{"compound": "double hexagonal close-packed iron monohydride", "method": "rev-vdW-DF2", "density of electronic states g(E) within roughly 0.4 eV on either side of the Fermi level [states/eV per atom]": 0.618, "degree of spin polarisation around EF [%]": -38.98, "maximum local spin moment [Bohr magnetons]": 2.163}
{"compound": "YAu2Si2", "space_group": "I4/mmm", "system": "Sb substituting for Si, 1 in 10", "method": "DFT (PBEsol)", "density of electronic states g(E) within roughly 0.4 eV on either side of the Fermi level [states/eV per atom]": 0.236}
{"compound": "Hf3Si2", "space_group": "P4/mbm", "system": "Nb substituting for Hf (6-fold site), 4.17% Nb", "method": "hybrid DFT (HSE06)", "density of electronic states g(E) within roughly 0.4 eV on either side of the Fermi level [states/eV per atom]": 0.490}
{"compound": "Cs2LaBiSe4", "space_group": "P2/m", "system": "Pb substituting for Bi, 1 in 4", "method": "DFT (LDA)", "computed max. energy gap near EF [eV]": 1.569, "computed E_gap (HOMO-LUMO) [eV]": 0.000}
{"compound": "VCa3N3", "space_group": "Cmcm", "system": "Cr_V, 1/4 substitution", "method": "HISS", "computed max. energy gap near EF [eV]": 2.241, "computed E_gap (HOMO-LUMO) [eV]": 2.241, "total spin moment ms of the cell [Bohr magnetons]": 1, "maximum local spin moment [Bohr magnetons]": 0.874}
{"compound": "NiLa2S", "space_group": "Cmcm", "system": "neutral S_i, 32 atoms per supercell", "method": "rev-vdW-DF2", "density of electronic states g(E) within roughly 0.4 eV on either side of the Fermi level [states/eV per atom]": 0.660}
{"compound": "manganese (Mn)", "space_group": "P6/mmm", "method": "MGGAC", "density of electronic states g(E) within roughly 0.4 eV on either side of the Fermi level [states/eV per atom]": 1.194}
{"compound": "Hf2TiCu4Si4", "space_group": "C2/m", "system": "neutral Cu vacancy, 33-atom cell", "method": "DFT (r2SCAN)", "mean outward relaxation of the nearest neighbours around the defect [Å]": -0.091, "maximum host-atom displacement [Å]": 0.147}
{"compound": "Sn2InPd2RhY3", "space_group": "Amm2", "method": "SevenNet-0 (machine-learned potential)", "remark": "doubtful: it relaxed to a cell whose proportions differ from the given one's by over 8%", "modulus of rigidity (Hill average) [GPa]": 14.01, "Young's modulus (Voigt–Reuss–Hill average) [GPa]": 39.99, "Hill-averaged Poisson ratio": 0.427, "vL (polycrystal) [km s⁻¹]": 3.750, "polycrystalline transverse sound velocity [km s⁻¹]": 1.338, "θD from the mean sound velocity [K]": 161.4}
{"compound": "Ga3NbTi4", "space_group": "I4/mcm", "method": "SevenNet-l3i5 (machine-learned potential)", "elastic stiffness constant C44 [GPa]": 18.53, "Hill-averaged Poisson ratio": 0.364, "vL (polycrystal) [km s⁻¹]": 5.043, "polycrystalline transverse sound velocity [km s⁻¹]": 2.334, "θD from the mean sound velocity [K]": 306.3}
{"compound": "YRh2Bi2", "space_group": "Pmmn", "system": "(010) surface, 4.7 Å film", "method": "rev-vdW-DF2", "remark": "doubtful", "density of electronic states g(E) within roughly 0.2 eV on either side of the Fermi level [states/eV per atom]": 0.667}
{"compound": "Cr2Pd9Sb", "space_group": "P4/mmm", "method": "AM05", "density of electronic states g(E) within roughly 0.4 eV on either side of the Fermi level [states/eV per atom]": 1.021, "degree of spin polarisation around EF [%]": 48.50, "maximum local spin moment [Bohr magnetons]": 2.964}